Simulation summary

We ran DFT-HSE06 on a Re atom occupying an Al lattice site in rhombohedral LAO and found that its d$_{min}$(Re–O), q = +4 is 1.85 angstrom, its magnitude of the Re displacement from its lattice site for defect charge +4 is 0.00 angstrom, its d$_{min}$(Re–O), q = +3 is 1.85 angstrom, its magnitude of the Re displacement from its lattice site for defect charge +3 is 0.00 angstrom, its d$_{min}$(Re–O), q = +2 is 1.91 angstrom and its magnitude of the Re displacement from its lattice site for defect charge +2 is 0.00 angstrom.
When a Re atom occupying a Zr lattice site in HZO (HfZrO$_4$) in P2$_1$, No. 4 (ordered alloy) is calculated with DFT-r2SCAN, the d$_{min}$(Re–O), q = -5 is 2.05 angstrom and the magnitude of the Re displacement from its lattice site for defect charge -5 is 0.95 angstrom.